DFT results

| Compound | Space group | Case | Theory | Result |
|---|---|---|---|---|
| ordered CoGe0.4Si0.6 | C2/m | +0.75% biaxial strain in the (001) plane | PBEsol | density of states within about 0.2 eV of the Fermi level 0.542 states/eV per atom; spin polarisation near the Fermi level 1.48 %; largest spin moment on one atom 0.567 μB; energy relative to the unstrained cell 0.643 meV/atom; mean in-plane stress, positive in tension 1.404 GPa |
| ordered W0.5Mo0.5O3 | P4/mmm | at 2.5 GPa | PBEsol | density of states within about 0.2 eV of the Fermi level 0.090 states/eV per atom |